First-principles data

Calculations on an O atom (bonded to 1 Al at 1.72 Å and 1 Ru at 1.95 Å with an angle of 116°; 1.9 Å into the amorphous Al2O3 from the electrode's outer plane) in a stack of amorphous Al2O3 MIM capacitor with Ru(0001) electrodes with LAK ΔSCF on r2SCAN geometries (remark: atoms' shifts narrowly missed their lab check; one small model of the interface; the stack has a lower, rebuilt form; the shift's zero is unsure by a few tenths of an eV) yield a ΔBE(O 1s) vs. the mean in amorphous Al2O3 at 3–5.5 Å from the metal of -2.30 eV.

Calculations on an O atom (neighbours Ga at 1.97 Å (which has 5 O), Zn at 1.97 Å (4 O), In at 2.06 Å (4 O), In at 2.51 Å (4 O); 2.74 Å from the defect) at an O vacancy holding one H (charge +1; as H on metal; the missing O was bonded to 3 In and 1 Zn; nearest metals Zn at 1.9 Å, In at 2.1 Å, In at 2.5 Å, In at 2.6 Å and Zn at 3.5 Å) in amorphous In-Ga-Zn oxide (In:Ga:Zn = 2:1:1) with r2SCAN ΔSCF (remark: not checked against measurements; a learned potential made the glass; without the cell's charged background, about 0.2 eV higher per unit of positive charge) yield an O 1s binding energy relative to the average for oxygen in the defect-free film of 0.29 eV.